trigonal AuCo3Sn2 [P-3m1, no. 164], (10-10) face, 14.9 Å slab by DFT-r2SCAN → work function Φ 4.42 eV
trigonal Pb2SeSnTe2 [P3m1, no. 156], (11-20) face, 6.7 Å slab by DFT-HSE06 → ionisation energy 4.79 eV